We ran DFT-PBEsol on LaSc₂Al₃ (P4/mmm, no. 123) (remark: without LO-TO splitting) and found that its highest optical phonon frequency at Γ is 276 cm-1.
When perovskite YGaO3 (Pnma) is calculated with DFT (LDA) (remark: doubtful: it includes the strain energy of another functional's geometry), the formation energy per atom is -3.15 eV/atom.